Simulation summary

We ran r2SCAN on a (100)-oriented SiO$_2$ surface in P2$_1$ (t$_{film}$ = 4.3 Å) and found that its calculated bandgap energy is 6.40 eV. When bulk SiO2 (phase not stated) is measured, the band gap is 9.0 eV (300 K).

When a nanosheet of SnPt$_2$Se$_6$ in C2/m (number of layers: 1) is calculated with PBE+D3(BJ), the VBM depth below vacuum is 5.41 eV.

We ran PBEsol on HfTaNbC$_3$ in I4mm and found that its N(E) within ~0.4 eV of E$_F$ is 0.312 states/eV per atom.

We ran HSE06@PBE on a nanosheet of MoSeTe in Cm (layer count 2) (remark: doubtful) and found that its electron affinity is 3.45 eV.

When Se substituting for I in a sheet of Sb2S2BrI (16.7% Se) is calculated with PBEsol (remark: doubtful), the VBM depth below vacuum is 5.56 eV.

We ran PET-MAD-S 1.6 (machine-learned potential) on Hf$_2$TiC$_3$ in Cmmm and found that its K$_0$ is 223 GPa.

We ran PET-OMat-S (machine-learned potential) on the neutral point defect $\mathrm{Ga_{In}}$ in GaAl$_2$InO$_6$ in R3 (40-atom cell, μ$_i$ = μ$_i$(pure element)) and found that its defect formation enthalpy ΔH$_f$ is -0.75 eV.

When Ag$_5$AuInSn in I2$_1$2$_1$2$_1$ is calculated with PBEsol, the mean nearest-neighbour (NN) distance of gold for a coordination number of 12 is 2.943 Å.